a-GaZnO (Ga:Zn = 1:1), Zn atom (bonded to 4 O and 1 H; to 4 O without the defect; 2.21 Å from the defect) at an O vacancy holding one H (charge +1; as H on metal; the missing O was bonded to 2 Ga and 1 Zn; nearest metals Ga at 1.8 Å, Ga at 1.9 Å, Zn at 2.6 Å, Zn at 2.9 Å and Ga at 3.3 Å) by LAK on r²SCAN geometries (remark: such values missed their lab check; a learned potential made the glass) -> quadrupole coupling C_Q of ⁶⁷Zn 17.9 MHz
non-crystalline In–Ga–Zn oxide with [In]:[Ga]:[Zn] = 1:3:6, O atom (neighbours Ga at 1.88 Å (which has 4 O), Zn at 2.06 Å (4 O), Zn at 2.09 Å (4 O), In at 2.17 Å (5 O); 2.38 Å from the defect) at an O vacancy (charge +2; the missing O was bonded to 1 Ga and 3 Zn; nearest metals Zn at 2.2 Å, Ga at 2.3 Å, Zn at 2.5 Å, Zn at 2.6 Å and Ga at 3.1 Å) by LAK ΔSCF on r²SCAN geometries (remark: not checked against measurements; a learned potential made the glass; includes a lasting rearrangement of the glass; without the cell's charged background, about 0.2 eV higher per unit of positive charge) -> core-level O 1s binding-energy shift (relative to its element's mean in the defect-free film) 0.54 eV
a-InGaO (In:Ga = 1:1), Ga atom (bonded to 4 O; 3.15 Å from the defect) at an O vacancy (charge +2; the missing O was bonded to 2 In and 1 Ga; nearest metals In at 2.1 Å, In at 2.7 Å, Ga at 3.0 Å, Ga at 3.0 Å and Ga at 3.2 Å) by DFT (r2SCAN) (remark: such values missed their lab check; a learned potential made the glass; includes a lasting rearrangement of the glass) -> quadrupole coupling C_Q of ⁷¹Ga 12.9 MHz, field-gradient asymmetry η 0.59
hydroxylated α-Al2O3(0001), with 15.3 bridging OH per nm², reaction O-H* + Co(iPr-amd)2 → O-Co(iPr-amd)* + HiPr-amd (first ligand exchange; iPr-amd = N,N'-diisopropylacetamidinato), 1.37 nm² cell by HSE06-D3(BJ)//r²SCAN+rVV10 (remark: not checked against measurements; a bond of the adsorbed molecule has already changed) -> adsorption energy before reaction (negative if bound) -1.43 eV
c-boron nitride, Zr(B)-v(B), at the energy minimum of the migration path by hybrid DFT (HSE06) (remark: not checked against measurements) -> lowest principal value of the elastic dipole (positive if it expands the crystal) (charge -2, Fermi level at the valence band top) 15.9 eV, middle principal value of the elastic dipole (positive if it expands the crystal) (charge -2, Fermi level at the valence band top) 47.8 eV, highest principal value of the elastic dipole (positive if it expands the crystal) (charge -2, Fermi level at the valence band top) 60.3 eV
gas-phase ligand exchange between Ga(C2H5)(CH3)2 and Zn(C2H5)2 to form Ga(C2H5)2(CH3) and Zn(C2H5)(CH3) by r²SCAN-D4//ωB97X-D3(BJ) (remark: not checked against measurements) -> reaction enthalpy at 298 K -5.4 kJ/mol
cobalt aluminide (CoAl) [No. 221], O atoms randomly occupying interstitial sites, 11.8 per 100 host sites, ferromagnetic initial configuration, static lattice, directionally averaged by LDA + Kubo-Greenwood on PBEsol geometries (remark: not checked against measurements; the interstitials may not be on their most stable site; another site could change it twofold or more; not fully relaxed) -> residual resistivity of one spin channel alone (spin parallel to the starting moments) 400 μΩ cm, residual resistivity of one spin channel alone (spin antiparallel to the starting moments) 420 μΩ cm
clean low-quartz SiO2(0001) terminated by siloxane bridges, band of the N-C stretch of CH3 bonded to N (mixed with the C-C stretch of CH3 bonded to C; N-C stretch of CH2 bonded to C and N; 5 modes per cell) at the reacting site after the step Hf(NEtMe)4 → Hf(NEtMe)3* + NEtMe*, 1.4 nm² supercell by r²SCAN+rVV10 (remark: such values missed their lab check in r2SCAN+rVV10; the product may have lower forms) -> harmonic wavenumber of the band's lowest mode 988 cm-1, harmonic wavenumber of the band's highest mode 1014 cm-1
CuAu-I ordered InGaAs2 [P-4m2], Be on Ga's site next to a vacancy of As, In and Ga in alternate (001) planes (the real alloy is mostly random), charge 0 by DFT (r2SCAN) (remark: such values missed their lab check; one k-point can split like atoms by about 0.3 eV) -> initial-state As 3d binding-energy shift from the perfect crystal (mean over 2 atoms 2.8 Å from the defect's centre) -0.17 eV, initial-state As 3d binding-energy shift from the perfect crystal (one atom 2.9 Å from the defect's centre) -0.28 eV, initial-state As 3d binding-energy shift from the perfect crystal (mean over 2 atoms 4.2 Å from the defect's centre) 0.13 eV, initial-state As 3d binding-energy shift from the perfect crystal (mean over 2 atoms 4.4 Å from the defect's centre) 0.21 eV
niobium diboride (NbB2) [No. 191], diffusion of interstitial rhodium by PBEsol on r²SCAN geometries (remark: not checked against measurements) -> migration barrier (within the (001) plane) 3.46 eV, upper bound on the migration barrier (in all three dimensions) 3.65 eV, solution energy at the highest saddle (against bulk Rh) 9.62 eV, energy of the true interstitial above the lowest form, where it takes a host atom's site 3.34 eV, migration barrier as a true interstitial, never resting on a host atom's site 0.17 eV
Al(C2H5)3 adsorbed on Al/Ni-terminated NiAl(110) precovered with 2.4 dmap per nm², 1.64 nm² cell, dmap: 1-dimethylamino-2-propoxide by r²SCAN+rVV10//rev-vdW-DF2 (remark: the same calculation in rev-vdW-DF2 missed its lab check on clean surfaces; it may split as it lands; the layer has a lower arrangement that the search missed) -> adsorption energy (negative if bound) -0.56 eV
gaseous HfCl2(NMe2)2, name: dichlorobis(dimethylamido)hafnium by G0W0@ωB97X-D3(BJ)//ωB97X-D3(BJ) (remark: not checked against measurements) -> binding energy of occupied level 7 (counted from the highest, with levels of like energy grouped) 12.0 eV, binding energy of occupied level 8 (counted from the highest, with levels of like energy grouped) 12.3 eV, binding energy of occupied level 9 (counted from the highest, with levels of like energy grouped) 12.7 eV, binding energy of occupied level 10 (counted from the highest, with levels of like energy grouped) 13.5 eV, binding energy of occupied level 11 (counted from the highest, with levels of like energy grouped) 14.2 eV, binding energy of occupied level 12 (counted from the highest, with levels of like energy grouped) 15.5 eV
amorphous Ga-Zn oxide (Ga:Zn = 1:5), O atom (bonded to 3 Zn; to 1 Ga and 3 Zn without the defect; 2.12 Å from the defect) at interstitial H (charge -1; as a hydroxyl; nearest metals Ga at 2.4 Å, Zn at 2.4 Å, Zn at 2.8 Å, Zn at 3.0 Å and Zn at 3.1 Å) by DFT (r2SCAN) (remark: such values missed their lab check; a learned potential made the glass; metals trap two of the electrons, and in HSE06 such forms are almost never as stable as charge +1; includes a lasting rearrangement of the glass; the sign means little, as η is near 1) -> quadrupole coupling C_Q of ¹⁷O -2.01 MHz, field-gradient asymmetry η 0.91
zinc-blende gallium arsenide [No. 216], point defect Ta(Ga), total spin moment of 1 μB in the +1 charge state and 2 μB in the 0 charge state by DFT (r2SCAN) (remark: this method missed its lab check) -> transition level above valence band (+1/0) 0.37 eV, transition level below conduction band (+1/0) 0.59 eV
4H-silicon carbide [No. 186], point defect Ag(Si), 4H, charge state 0, S = 3/2, hexagonal Si site, approximately C_3v symmetry by hybrid DFT (HSE06) -> net spin on all the Ag atoms 0.46 electrons, net spin on all the C atoms 2.34 electrons, net spin on all the Si atoms 0.20 electrons
perovskite CaTiO3 with 4 Na for Ca and 4 Nb for Ti in 8 formula units, one quasi-random cell, stress-free, space group P1 by DD-PBE0 on r²SCAN+rVV10 geometries (remark: not checked against measurements) -> calculated band gap 3.79 eV
the reaction Pt(CH2CHCH2)2* + H* → Pt(CH2CHCH2)* + CH3CHCH2* on Si-terminated PtSi(011) (axes b < a < c) precovered with 2.5 H per nm², 1.58 nm² cell by harmonic transition-state theory on optB88-vdW//rev-vdW-DF2 (remark: the same calculation in rev-vdW-DF2 missed its lab check on clean surfaces' barriers; the barrier may be too low, as DFT didn't follow the whole path; DFT didn't follow the whole path; may be too fast, as any rise to the separated fragments isn't counted) -> log10 of the forward rate constant in s⁻¹ (200 °C, per site at unit coverages) -4.9, log10 of the forward rate constant in s⁻¹ (300 °C, per site at unit coverages) -1.7, log10 of the forward rate constant in s⁻¹ (400 °C, per site at unit coverages) 0.5
amorphous Ga2O3, O atom (bonded to 3 Ga; 3.85 Å from the defect) at an O vacancy holding two H (charge 0; as two H on metals; the missing O was bonded to 3 Ga; nearest metals Ga at 1.8 Å, Ga at 1.9 Å, Ga at 2.0 Å, Ga at 2.8 Å and Ga at 3.2 Å) by HSE06 on r²SCAN geometries (remark: such values missed their lab check; a learned potential made the glass) -> quadrupole coupling C_Q of ¹⁷O 4.64 MHz
a-TiSi2O6, one NO molecule by transition-state theory on r²SCAN on r²SCAN+rVV10 geometries (remark: not checked against measurements; a learned potential made the glass; the search can miss sites where the gas takes an electron or reacts; may hold only below about 10^5 Pa; uncertain by an order of magnitude or more; a real film may be far more permeable; in some cells the top is approximate, as no saddle converged) -> log10 of the permeability in mol/(m s Pa) (dilute gas, 25 °C, median over 5 cells) -32.9
otherwise H-covered Si(110), reaction Ga(CH3)2* + H* → GaCH3* + CH4(g) (elimination from an adsorbed fragment; the group's CH3 leaves with the other site's H) at two bonded surface atoms (Ge-Ga(CH3)2 and Ge-H), 1.25 nm² cell by transition-state theory on rev-vdW-DF2//r²SCAN+rVV10 (remark: not checked against measurements) -> log10 of the rate constant of crossing the barrier in s⁻¹ (400 °C) 0.7, log10 of the rate constant of crossing the barrier in s⁻¹ (600 °C) 3.5, log10 of the rate constant of crossing the barrier in s⁻¹ (800 °C) 5.3, log10 of the rate constant of crossing the barrier in s⁻¹ (1000 °C) 6.5
polar orthorhombic (Pca21) Hf0.5Zr0.5O2 with Ba on 6.25% of the cation sites and W on 6.25% of the cation sites, stress-free, one quasi-random Hf14Zr14Ba2W2O64 cell, uniform polarization reversal with oxygen crossing the cation planes, through Pbcm by DFT (r2SCAN) (remark: the same calculation in r2SCAN+rVV10 missed its lab check; real films switch at far lower fields) -> intrinsic coercive field from the path's steepest slope (forward) 16.2 MV/cm, intrinsic coercive field from the path's steepest slope (backward) 12.2 MV/cm
neutral Si–O bond hydrolysis in Si(OH)F2–OSiH3 (SiO2 cluster model) in water, 1 additional explicit water molecule(s), neat water, associative pathway by ωB97M-V/C-PCM//B3LYP-D4 (remark: this method missed its lab check) -> Gibbs energy barrier at 25 °C (largest rise from the reactants or any minimum reached first) 79.1 kJ/mol, log10 of the Eyring rate per bond in s⁻¹ (25 °C, in pure water) -1.1
nitrogen on the oxygen site near the interface of a-HfO2 on a-InGa3Zn2O8, mixed Hf/In coordination (2 Hf, 1 In), 0.1 Å inside a-InGa3Zn2O8 from interface 1 by DFT (r2SCAN) (remark: one site in one model; includes a wider rearrangement of the stack; not converged with the cell's size; the same calculation in HSE06 missed its lab check) -> effective correlation energy U (charge +4) 0.17 eV, effective correlation energy U (charge +3) 0.78 eV
gas-phase reaction Ti(N(CH3)2)4 + Si(NH2)4 → Ti(N(CH3)2)3(NH2) + Si(NH2)3(N(CH3)2), second reactant: a molecular model of an amino group; surface modeled: silicon nitride by ωB97M-V//ωB97X-D3(BJ) (remark: not checked against measurements; DFT didn't confirm the whole path; a lower saddle may exist) -> transition-state enthalpy at 298 K (relative to the separated reactants, singlet path, step 2 of 2) 31.3 kJ/mol